Calculated properties

| compound | symmetry | system | theory | remark | substitution energy [eV] |
|---|---|---|---|---|---|
| ordered Mg₀.₂Zn₀.₈Te | #119 | gallium at the zinc position (Ga_Zn) (site 1 of 2), 1-in-12 replacement | LDA | doubtful: it includes the strain energy of another functional's geometry | 0.83 |
| orthorhombic BeSiN2 | Pna21 | As substituting for N (site 2 of 2), 1 in 32 | PET-OMat-S+D3(BJ) (machine-learned potential) | doubtful: the cell isn't fully relaxed | 6.50 |
| In5Ga3P4As4 | R3m | Sb substituting for P (site 3 of 4), 1 in 12 | r2SCAN+D3(BJ) | - | 0.85 |
| Hf₄CuGaC₂ | #187 | nickel at the copper position (Ni_Cu), 1-in-4 replacement | MS0 | doubtful: it includes the strain energy of another functional's geometry | -0.31 |
| Ta₅Mo₃ | #12 | titanium at the tantalum position (Ti_Ta) (site 3 of 3), 1-in-15 replacement | r2SCAN | - | 0.19 |
| In₅AlP₄As₂ | #6 | mercury at the aluminum position (Hg_Al), 1-in-4 replacement | MS1 | doubtful: it includes the strain energy of another functional's geometry | 2.28 |
| In₆AsSb₅ | #99 | lead at the indium position (Pb_In) (next to 2 In and 8 Sb), 1-in-12 replacement | HSE06 | doubtful: it includes the strain energy of another functional's geometry | 0.26 |
| orthorhombic CaGe₂O₅ | - | gold at the calcium position (Au_Ca), 1-in-4 replacement | r2SCAN | - | 9.17 |